Formula & System & Functional & Remark & Result \\
\hline
unmodified rhodium (111) & ordered monolayer of C6H6O (R-OH → RO* + ½ H2, R = phenyl), molecules packed at 3.22 per nm², 1 to a cell & rev-vdW-DF2 & this kind of calculation missed its lab check & monolayer height, measured from the uncoated surface's highest atom to the molecules' highest atom with H omitted 4.1 angstrom \\
β-Si$_{3}$N$_{4}$(0001) surface with 6.0 OH and 6.0 NH groups per nm² & surface O atom (bonded to Si, and to Si of the adsorbate; accepting an H bond from N; level with the adsorbate-free surface's top heavy atom) beside intact adsorbed Si2Cl6, θ = 0.67 nm⁻² & PBEsol ΔSCF on r2SCAN+rVV10 geometries & its lab check passed, but had no case like this; the surface is metastable, as it has a lower form; partly dissociated, with a bond stretched by over 18%; a bond of the surface opens & O 1s core-level binding energy (CLBE, from the surface's pre-adsorption vacuum level, aligned to one measured peak) 537.68 eV \\
interstitial Si near the interface of Si4O5N2 on Si(001) & 0.3 Å into amorphous Si$_{4}$O$_{5}$N$_{2}$ from interface 1, bonded to 1 N + 3 Si at charge +2 and to 1 O + 2 Si at charge -2 & TASK & one site in one model; one charge is only metastable; includes a wider rearrangement of the stack; the defect moves or rebonds away from this site; not converged with the cell's size; the same calculation in HSE06 missed its lab check & (+2/+1) charge transition level above the Si VBM -0.04 eV; (+2/0) charge transition level above the Si VBM -0.66 eV; (+1/0) charge transition level above the Si VBM -1.27 eV \\
CF(ads) on bare monoclinic-phase ZrO$_{2}$(-111) & adsorbed as the whole molecule, 0.75 per square nanometre & r2SCAN+rVV10 & at best metastable, as a reacted form is lower in r2SCAN+rVV10; a bond of the surface opens & adsorbate net charge from Bader analysis 0.03 e; vacuum level shift upon adsorption 0.33 eV; absolute net spin population of the adsorbate from Hirshfeld analysis 0.59 μB \\
anatase TiO$_{2}$/SnO$_{2}$ (001) superlattice & stacking 2/1, fully relaxed, space group I41/amd, a ≤ b along ideal anatase axes, single-domain state at 0 K, cell shape and size fixed & LDA & the same calculation in r2SCAN+rVV10 missed its lab check & mean static relative permittivity 38.5; static dielectric constant perpendicular to the layers 16.0; total (electronic + ionic) dielectric constant along a 49.7; zero-frequency dielectric constant for E ∥ b 49.7; static ε$_{r}$ along c 16.0 \\
molybdenum segregated at the Cu(111)∥N-terminated wz-AlN(000-1) coincidence interface & 1 solute per 0.72 nm², 13:9 surface unit cell match, twist angle 13.9°, AlN strain -2.2% and -2.2% & r2SCAN & not checked against measurements; an idealized interface, with no sites tried inside the AlN; the cell's two interfaces act on each other across the thin layer; the fracture surfaces are metastable; the conductor would break within itself first & free-surface segregation energy in copper, solute on the Cu fracture surface, referenced to a bulk substitutional site (negative if bound) -0.41 eV \\
association complex formed by ReF$_{6}$ and AlH(CH$_{3}$)$_{2}$ in the gas phase before they exchange ligands to yield ReHF$_{5}$ and Al(CH$_{3}$)$_{2}$F & multiplicity = 2 & PW6B95-D3(BJ)//ωB97X-D3(BJ) & not checked against measurements; strong spin-orbit coupling is left out & 298 K enthalpy referenced to the isolated reactants -25.5 kJ mol⁻¹ \\
InGaZnO$_{4}$ quenched into the amorphous state at 3 K ps⁻¹ & In atom (neighbours O at 2.09, 2.19, 2.20 and 2.34 Å; H at 2.02 Å; nearest metal Ga at 3.07 Å; 2.02 Å from the defect) with the most spin in its sphere at an O vacancy with one H 4.1 Å away (charge 0; as H on metal; the missing O was bonded to 1 In, 1 Ga and 1 Zn; the metals nearest to the vacant site are In at 2.2 Å, Zn at 2.3 Å, In at 2.5 Å, Zn at 2.5 Å and Zn at 3.2 Å) & HSE06 on r2SCAN geometries & a learned potential made the glass; the structure isn't a minimum in HSE06; it may ionize in a larger cell; this form is never the stable one in HSE06 & site-projected s spin magnetisation (PAW sphere) 0.087 electrons; p-electron spin moment of the atom within its PAW sphere 0.049 electrons; local d spin magnetization in the PAW sphere 0.007 electrons \\